Calculated properties

Calculations on ordered Si0.5Ge0.5 (P3m1) with WC (remark: doubtful: it includes the strain energy of another functional's geometry) yield an E_f of 0.02 eV/atom. With DFT-PBEsol, we obtain for TaSi5C6 (P3m1) (remark: doubtful: it includes the strain energy of another functional's geometry) an E_f of -0.12 eV/atom. With DFT (LDA), we obtain for Pt3In3BC (Amm2) (remark: doubtful: it includes the strain energy of another functional's geometry) an E_f of 0.34 eV/atom. With DFT-PBE, we obtain for In2MnSnTe4 (I-42m) (remark: doubtful: it includes the strain energy of another functional's geometry) an E_f of -0.13 eV/atom. Calculations on BaSr2Ti3O9 (P-3m1) with DFT-PBE (remark: doubtful: it includes the strain energy of another functional's geometry) yield an E_f of -3.12 eV/atom. With BLYP, we obtain for Co5Ag6Cu (P3m1) (remark: doubtful: it includes the strain energy of another functional's geometry) an E_f of 0.30 eV/atom. Calculations on Sr3V4O9 (C2) with PBE+U yield an E_f of -2.75 eV/atom. With WC, we obtain for ordered AgGa0.5Al0.5S2 (I-4) an E_f of -0.73 eV/atom. With WC, we obtain for KScZn2F8 (Cm) an E_f of -2.93 eV/atom. Calculations on ordered TaWGe0.5Si3.5 (Imm2) with PET-OMat-S (machine-learned potential) yield an E_f of -0.30 eV/atom. With DFT-PBEsol, we obtain for Ru2CoCu (Pmm2) an E_f of 0.24 eV/atom. With PET-OMat-S (machine-learned potential), we obtain for Co2Pt2SiGe (P3m1) an E_f of -0.30 eV/atom. With DFT-PBE, we obtain for MgSiAs2 (Pna2_1) (remark: doubtful: it includes the strain energy of another functional's geometry) an E_f of -0.31 eV/atom. Calculations on CdSnPCl (P3m1) with optB88-vdW (remark: doubtful: it includes the strain energy of another functional's geometry) yield an E_f of -0.25 eV/atom. With DFT-PBE, we obtain for zincblende ScN an E_f of -1.61 eV/atom. As measured, ScN (cubic, Fm-3m) has a formation enthalpy of -313.8 kJ/mol, or -1.626 eV/atom (298 K). Calculations on ScIn3Al2N6 (Cm) with DFT-PBEsol yield an E_f of -0.73 eV/atom. Calculations on Cr3Si-type Ta3Si with DFT-PBE yield an E_f of -0.25 eV/atom. In the lab, Ta3Si (P42/n) shows a formation enthalpy of -37 kcal/mol (298 K). With DFT-PBE, we obtain for Ti2CSn MAX phase (P6_3/mmc) (remark: doubtful: it includes the strain energy of another functional's geometry) an E_f of -0.75 eV/atom. Calculations on Sr3Fe2VO8 (P1) with PBE+U yield an E_f of -2.59 eV/atom. With MS2, we obtain for NaGe (Fd-3m) (remark: doubtful: it includes the strain energy of another functional's geometry) an E_f of 0.08 eV/atom. Calculations on Al4B2N3P3 (P3m1) with revTPSS (remark: doubtful: it includes the strain energy of another functional's geometry) yield an E_f of -0.41 eV/atom. Calculations on Sc5AlN6 (Cm) with DFT-r2SCAN (remark: doubtful: it includes the strain energy of another functional's geometry) yield an E_f of -1.92 eV/atom. With DFT-PBE, we obtain for Al4P3N (Amm2) an E_f of -0.61 eV/atom. Calculations on CdMnS2 (P3m1) with DFT-PBE yield an E_f of -0.57 eV/atom.